Simulation summary

| Formula | Space group | Case | Functional | Remark | Result |
|---|---|---|---|---|---|
| AlSe | C2/m | sheet, 2 layers | r2SCAN+D3(BJ) | - | computed minimum direct band gap 2.798 eV |
| (001)-oriented CrB-type CaSi surface | Cmcm | 5.8 Å thick film | PET-OMat-S (machine-learned potential) | - | γ_surf 0.9 J m⁻² |
| (010)-oriented orthorhombic SrCuFeO₃ surface | Amm2 | 5.9 Å thick film | GGA-PBEsol | - | workfunction 3.8 eV |
| monoclinic PtPdSi₂ | P2₁/m | - | GGA-PBE | without LO-TO splitting | highest-frequency Γ mode without LO–TO splitting 378 cm^-1 |